Computed values

| formula | system | theory | d(Co–C) for the bond broken by the reaction [Å] | Co-C Mayer bond order (bond broken by the reaction) | d(H–O) for the bond broken by the reaction [Å] | H-O Mayer bond order (bond broken by the reaction) | r(Co–O) for the bond made in the reaction [Å] | MBO(Co–O) for the bond formed during the reaction |
|---|---|---|---|---|---|---|---|---|
| product complex for the gas-phase protonolysis reaction Co(CH2CHCH2)(CO)3 + H2O2 → Co(OOH)(CO)3 + CH3CHCH2 | singlet | ωB97X-D3(BJ) | 2.09 | 1.15 | 4.69 | 0.00 | 1.90 | 0.84 |